Simulation summary

With DFT-r2SCAN, we obtain for substitutional P on the Al site in YAl3N4 (Cm) (ordered compound, not a random alloy, Wyckoff site 2a, 4 × N at d_avg = 1.96 Å) a distance from the P atom to its nearest neighbour, N (charge +2) of 1.69 Å, a displacement of the P atom from the lattice site (charge +2) of 0.16 Å, a distance from the P atom to its nearest neighbour, N (charge 0) of 1.72 Å, a displacement of the P atom from the lattice site (charge 0) of 0.36 Å, a distance from the P atom to its nearest neighbour, N (charge -2) of 1.86 Å and a displacement of the P atom from the lattice site (charge -2) of 0.51 Å.
With DFT-r2SCAN, we obtain for P on C's site in Si2CN4 (Aea2) (remark: this charge state isn't settled) a distance from the P atom to its nearest neighbour, N (charge -3) of 1.56 Å and a displacement of the P atom from the lattice site (charge -3) of 1.19 Å.
With DFT-HSE06, we obtain for substitutional P on the B site in cubic boron nitride a distance from the P atom to its nearest neighbour, N (charge +2) of 1.63 Å, a displacement of the P atom from the lattice site (charge +2) of 0.00 Å, a distance from the P atom to its nearest neighbour, N (charge +1) of 1.66 Å, a displacement of the P atom from the lattice site (charge +1) of 0.20 Å, a distance from the P atom to its nearest neighbour, N (charge 0) of 1.66 Å and a displacement of the P atom from the lattice site (charge 0) of 0.31 Å.
With DFT-r2SCAN, we obtain for substitutional P on the Al site in ordered In0.125Al0.875N (Cm) (ordered compound, not a random alloy, Wyckoff site 2a, 4 × N at d_avg = 1.91 Å) a distance from the P atom to its nearest neighbour, N (charge 0) of 1.78 Å and a displacement of the P atom from the lattice site (charge 0) of 0.16 Å.
With DD-RSH-CAM, we obtain for P on Al's site in GaAl7N8 (Cm) (an ordered alloy, on the 4b site with 4 N neighbours at a mean 1.89 Å) a distance from the P atom to its nearest neighbour, N (charge +2) of 1.68 Å, a displacement of the P atom from the lattice site (charge +2) of 0.01 Å, a distance from the P atom to its nearest neighbour, N (charge 0) of 1.75 Å, a displacement of the P atom from the lattice site (charge 0) of 0.09 Å, a distance from the P atom to its nearest neighbour, N (charge -2) of 1.81 Å and a displacement of the P atom from the lattice site (charge -2) of 0.58 Å.